According to HSE06, hexagonal Lu2In (space group P6_3/mmc) (same cell size and shape as Y2In) has a lowest ω_opt(Γ) (< 0 if imaginary) of 47.49 cm⁻¹. At the MACE-MPA-0+D3(BJ) (machine-learned potential) level, orthorhombic SrPbSb2O4Cl2 (space group Amm2) shows a lowest ω_opt(Γ) (< 0 if imaginary) of 71.88 cm⁻¹. At the HSE06 level, monoclinic MoVC (space group P2_1/m) shows a lowest ω_opt(Γ) (< 0 if imaginary) of 194.0 cm⁻¹. According to rVV10, WSTe (space group P-6m2) has a lowest ω_opt(Γ) (< 0 if imaginary) of 22.83 cm⁻¹. At the r2SCAN+D3(BJ) level, GaCl2I (space group P-1) (at 2 GPa) shows a lowest ω_opt(Γ) (< 0 if imaginary) of 40.86 cm⁻¹. According to r2SCAN+D3(BJ), trigonal HfTa2S5Se (space group P3m1) has a lowest ω_opt(Γ) (< 0 if imaginary) of 21.31 cm⁻¹. At the MACE-MPA-0 (machine-learned potential) level, cubic LiCo2Si (space group Fm-3m) shows a lowest ω_opt(Γ) (< 0 if imaginary) of 213.3 cm⁻¹. According to HISS, orthorhombic NaLi2Zr3Rh3Sn3 (space group Imm2) (under an applied pressure of 12 GPa) has a lowest ω_opt(Γ) (< 0 if imaginary) of 117.3 cm⁻¹. At the PBEsol level, Na2YBiTe4 (space group P2/m) (+2% biaxial strain in the (100) plane, other dimensions held) shows a lowest ω_opt(Γ) (< 0 if imaginary) of 35.62 cm⁻¹, an average electronic part of the relative permittivity of 9.887 and a directionally averaged long-wavelength refractive index of 3.144. At the r2SCAN level, KAgF2 (space group P63/mmc) (+1.5% biaxial strain in the (11-20) plane) shows a lowest ω_opt(Γ) (< 0 if imaginary) of 24.68 cm⁻¹, an average electronic part of the relative permittivity of 2.547 and a directionally averaged long-wavelength refractive index of 1.596. According to PET-MAD-S 1.6 (machine-learned potential), cubic TaIrSi (space group F-43m) (-1.5% [111] uniaxial strain) has a lowest ω_opt(Γ) (< 0 if imaginary) of 203.4 cm⁻¹. At the PBEsol level, L12 FePt3 (space group Pm-3m) (+1.6% biaxial strain in (001), no Poisson relaxation) (remark: not the ground state) shows a lowest ω_opt(Γ) (< 0 if imaginary) of 97.29 cm⁻¹. At the PBEsol level, tetragonal In5GaS8 (space group I-4) shows a lowest ω_opt(Γ) (< 0 if imaginary) of 17.56 cm⁻¹. According to PBEsol, trigonal MgSnSeO6 (space group P312) has a lowest ω_opt(Γ) (< 0 if imaginary) of 115.9 cm⁻¹, an average electronic part of the relative permittivity of 3.955, a directionally averaged long-wavelength refractive index of 1.989 and a double refraction (ne − no) of -0.210. According to LDA, trigonal Pb2CdI6 (space group P-31m) has a lowest ω_opt(Γ) (< 0 if imaginary) of 20.78 cm⁻¹. According to PBEsol, monoclinic Ga3AlN3As (space group Pm) has a lowest ω_opt(Γ) (< 0 if imaginary) of 59.74 cm⁻¹.